an extra V atom in amorphous Si3N4, mean over cells' lowest sites
functional: HSE06 on r2SCAN geometries
remark: not checked against measurements; a learned potential made the glass; the guest binds to a flaw of the glass in some cells; charge or spin leaves the guest in some cells; inside a band
E(4+/3+) - E_VBM: -0.53 eV

zinc-blende gallium monophosphide, missing P atom complexed with Cd at the Ga position, charge +1, spin 1/2, about Cs symmetry, nucleus: Ga with 4 P at 2.36 to 2.39 Å, 3.68 Å from the atom with the most spin, mean of 2 alike, the higher in isotropic coupling's size of 2 such
functional: HSE06 hybrid DFT
remark: this charge is never the stable one
atomic spin population (Voronoi partitioning): 0.007 electrons
s-orbital spin population in the atom's PAW sphere: 0.002 electrons
l = 1 component of the spin population in the atom's PAW sphere: 0.004 electrons
d-projected spin magnetization within the atom's PAW sphere: 0.001 electrons

PtAl [P213], suspended (100)-oriented film, 1.22 nm in thickness,, 10 atomic planes, top and bottom Al/Pt-terminated and truncated 0.92 Å above the next Al/Pt plane, ordered H adatoms on the top face at a coverage of 4.2 nm⁻², 300 K, in-plane transport along the better-conducting <100> axis
functional: RPBE on rescaled r2SCAN geometries
remark: not checked against measurements
ballistic conductance per unit width G/W: 5.00 G₀/nm
specific ballistic conductance Gb/A: 0.314 ×10¹⁵ S/m²
ballistic conductance per unit area relative to bulk: 1.35
fraction of bulk conductivity at the same constant scattering time: 1.33
ballistic conductance relative to the clean film along the same crystal direction: 0.980

α-quartz SiO2(0001) with 9.7 geminal silanol groups per nm², reaction O-H* + InMe3 → O-InMe2* + CH4 (first ligand exchange), slab model with a 1.44 nm² lateral cell
functional: transition-state theory on ωB97M-V//r2SCAN+rVV10 with a CCSD(T) cluster correction
remark: r2SCAN+rVV10 missed its lab check on barriers
log₁₀ of the rate of crossing the barrier from the gas, per free site, in s⁻¹, at p = 1 Torr and T = 100 °C: 0.8
log₁₀ of the rate of crossing the barrier from the gas, per free site, in s⁻¹, at p = 1 Torr and T = 200 °C: 0.6
log₁₀ of the rate of crossing the barrier from the gas, per free site, in s⁻¹, at p = 1 Torr and T = 300 °C: 0.5
log₁₀ of the rate of crossing the barrier from the gas, per free site, in s⁻¹, at p = 1 Torr and T = 400 °C: 0.5
log10 k_ads→TS (k in s⁻¹) at 100 °C: 4.1
log10 k_ads→TS (k in s⁻¹) at 200 °C: 5.9

solid Re(C13H19)(CO)2 (C13H19 has SMILES C=CCCc1c(C)c(C)c(C)[c-]1C), molecular crystal, sp. gr. P21/c, Z(primitive) = 4
functional: rev-vdW-DF2
density ρ: 2.088 g/cm3
cell edge length parallel to the unique axis: 13.534 Å

GaN(10-10) carrying 8.1 × 10¹⁴ HF cm⁻² on a termination of one OH per top Ga and one H per top N, periodic surface cell, 0.99 nm² in area
functional: r2SCAN+rVV10
remark: a rebuilt layer, which a real surface needn't reach
number of back bonds broken in the simulation cell: 6

bixbyite yttrium sesquioxide, N at the O position complexed with Al at the Y position, charge +3, C1 symmetry, local vibrational mode: the 6th highest of 6
functional: r2SCAN meta-GGA
remark: may lie within the host's longitudinal optical band
displacement angle θ relative to ⟨111⟩ (defect N): 5 °

alpha-aluminum(III) oxide, missing O atom complexed with Zn at the Al position, charge 0, spin 1/2, about C1 symmetry, nucleus: Zn with 4 O at 1.96 to 2.17 Å, part of the defect and with the most spin
functional: DD-PBE0 on HSE06 geometries
remark: the isotropic part lacks core polarization
⁶⁷Zn isotropic hyperfine interaction A_iso: 217 MHz
⁶⁷Zn anisotropic hyperfine constant b (A∥ = a + 2b): 11.2 MHz

bare W(110) surface, band of the antisymmetric Mo-C stretch of C bonded to Mo and O (mixed with the skeletal bend at C bonded to Mo and O; 2 modes per cell) at the reacting site after the step Mo(CO)6 → Mo(CO)5* + CO*, computational cell 1.1 nm² in area
functional: rev-vdW-DF2
remark: such values missed their lab check in r2SCAN+rVV10; the product may have lower forms
intensity-weighted harmonic frequency ΣI_iω_i/ΣI_i: 384 cm-1

h-boron nitride [P63/mmc], Be at the B position complexed with Al at the B position, at the measured lattice, charge -1, atom: N with 2 B at 1.44 to 1.67 Å, 1 Be at 1.62 Å and 1 Al at 1.77 Å, part of the defect
functional: r2SCAN ΔSCF
remark: such values missed their lab check
change in nitrogen 1s binding energy from its perfect-crystal value: -1.92 eV
N 1s initial-state CLS vs. defect-free bulk: -1.87 eV
final-state contribution to the N 1s core-level shift relative to the perfect crystal: -0.05 eV

Y atom occupying an Ta site in amorphous Ta75Si25, site average
functional: RPBE on r2SCAN geometries
remark: not checked against measurements; a learned potential made the glass
substitution energy relative to bulk Y and bulk Ta: 1.82 eV

a shorted capacitor of tetragonal (P4mm) KNbO3 (001) between Ir(001) electrodes, 16 cation planes thick, ending in NbO2 below and KO above, fcc Ir strained to fit the film, abrupt single-domain model, polarized toward the top interface
functional: LDA on r2SCAN+rVV10 geometries
remark: not checked against measurements; sensitive to the k-mesh; a band edge is near the Fermi level in r2SCAN+rVV10, so carriers may spill into the film
through-thickness electric field in the film (positive along P, negative against it): -0.8 MV/cm

gas-phase protolysis SiH(N(CH3)2)(OCH3)2 + CH3OH → Si(N(CH3)2)(OCH3)3 + H2
functional: PW6B95-D3(BJ)//ωB97X-D3(BJ)
molar reaction enthalpy ΔrH at T = 298 K: -110.1 kJ/mol

SnF4 (001), reaction Sn(SCH3)4* → Sn vacancy + Sn(SCH3)4(g) at a top Sn atom (originally bonded to 6 F), periodic surface cell, 1.65 nm² in area
functional: HSE06-D3(BJ)//r2SCAN+rVV10
remark: not checked against measurements; a state may be metastable
energy cost of releasing the etch product from the surface into the gas phase: 3.60 eV

4H-carborundum, antisite Si on the C sublattice complexed with Ga at the Si position, 4H polytype, charge 0, spin 1/2, on the hexagonal site of Si and the quasi-cubic site of C, about Cs symmetry, nucleus: Ga with 3 C at 1.95 to 1.96 Å and 1 Si at 2.29 Å, part of the defect, 2.29 Å from the atom with the most spin
functional: r2SCAN on HSE06 geometries
remark: the isotropic part lacks core polarization; in a test radical the isotropic part was over 25% off the all-electron value
A_iso(⁶⁹Ga): -61.2 MHz
⁶⁹Ga anisotropic hyperfine parameter b (A∥ = a + 2b): 72.2 MHz

bixbyite In2O3 exposing an adsorbate-free (111) plane, surface O atom (bonded to 3 In, and to Zr of the adsorbate; 0.2 Å below the adsorbate-free surface's top heavy atom; one of 3 alike) beside reacted ZrCl4 (split into Cl3Zr (on In and O) and Cl (on In)), coverage = 0.56/nm2
functional: r2SCAN on r2SCAN+rVV10 geometries
remark: other products may be lower
Bader charge on O in the ground state: -1.28 e
final-state partial charge on O from Bader analysis, including the charge of the core hole: -0.82 e
spread of the O 1s initial-state shifts across like atoms (highest minus lowest): 0.19 eV

amorphous Si3N4 surface with F and NH densities of 4.3 and 4.3 nm⁻², respectively, reacted acetic acid (split into C2H3O2 (on Si) and H (on N)), coverage = 0.86/nm2
functional: r2SCAN on r2SCAN+rVV10 geometries
remark: one small patch, and a learned potential made the glass; the surface is metastable, as it has a lower form; other products may be lower
change in the vacuum energy level from the adsorbate-free to the adsorbate-covered surface: -0.20 eV

Al7BN8 [Cm], Ta interstitial, alloy with ordered site occupancies
functional: HSE06 hybrid DFT
remark: a lower state may be missing; a charge may not be stable; the carriers may be the host's own; a further charge may be stable; this method missed its lab check
lowest stable charge state q: -2 e

OH-terminated amorphous HfO2 (6.7 OH nm⁻²), F atom (bonded to S; F-S 1.66 Å) of intact adsorbed SF4, coverage = 0.84/nm2
functional: r2SCAN on r2SCAN+rVV10 geometries
remark: one small patch, and a learned potential made the glass
Bader charge on F in the ground state: -0.66 e
final-state partial charge on F from Bader analysis, including the charge of the core hole: 0.03 e
adsorbate's uptake of Bader electrons in response to core ionisation (overstates the charge transfer): 0.23

protonolysis reaction NbClF4(g) + HCl(g) → NbCl2F3(g) + HF(g)
functional: ωB97M-V//ωB97X-D3(BJ)
remark: this method missed its lab check on activation energies; the saddle lies below the separated products
activation enthalpy at 298 K relative to the separated reactants on the singlet surface: 26.1 kJ/mol

the reaction CH3OH* → CH3O* + H* on Ru(0001) precovered with 9.8 CO per nm², 1.02 nm² cell
functional: harmonic transition-state theory on rev-vdW-DF2
remark: this method missed its lab check on clean surfaces' barriers; the barrier may be too high, as the path starts above the reactants' lowest state
base-10 logarithm of the forward reaction rate constant in s⁻¹ at 200 °C: 3.5
base-10 logarithm of the forward reaction rate constant in s⁻¹ at 300 °C: 5.2
base-10 logarithm of the forward reaction rate constant in s⁻¹ at 400 °C: 6.4
log10 of the reverse rate constant in s⁻¹ at 300 °C, per site at unit coverages: 0.9

amorphous In-Ga oxide (In:Ga = 1:1), In atom (bonded to 5 O; 3.35 Å from the defect) at an O vacancy (charge +2; the missing O was bonded to 1 In and 2 Ga; nearest metals In at 2.4 Å, Ga at 2.9 Å, In at 3.3 Å, Ga at 3.4 Å and Ga at 3.5 Å)
functional: r2SCAN meta-GGA
remark: not checked against measurements; a learned potential made the glass; includes a lasting rearrangement of the glass; without the cell's charged background, about 0.2 eV higher per unit of positive charge; with the core hole its sign may differ
initial-state chemical shift of the In 1s binding energy from its mean in the defect-free film: -0.06 eV
defect-induced initial-state shift in the In 1s binding energy of the same atom: 0.15 eV

NbC [Fm-3m], N migration by the interstitial mechanism
functional: RPBE + harmonic transition-state theory on rescaled r2SCAN geometries and vibrations
remark: not checked against measurements; the barrier differs much at the rougher settings that chose the path; most of the impurity would be trapped at vacancies, so a measured diffusivity would be lower
log₁₀ D (D in m²/s) at 100 °C: -21.2
log₁₀ D (D in m²/s) at 400 °C: -15.2
log₁₀ D (D in m²/s) at 800 °C: -12.4
effective activation energy of diffusivity, −kB d(ln D)/d(1/T), at 400 °C: 1.00 eV
log10 D0 (D0 in m²/s, T = 400 °C): -7.7

Mo(110)/amorphous SiO2/Mo(110) with an excess of 1.8 O atoms nm⁻², O atom (bonded to 1 Si at 1.57 Å and 1 Mg at 1.84 Å with an angle of 123°; bonded to the added Mg; 4.6 Å into the amorphous SiO2 from the electrode's outer plane) at Mg on Si's site (3.2 Å into the amorphous SiO2 from the electrode's outer plane) in a stack
functional: r2SCAN ΔSCF
remark: atoms' shifts narrowly missed their lab check; one small model of the interface; the stack has a lower, rebuilt form; includes a wider rearrangement of the stack
ΔBE (O 1s, same atom, with defect minus without): -1.45 eV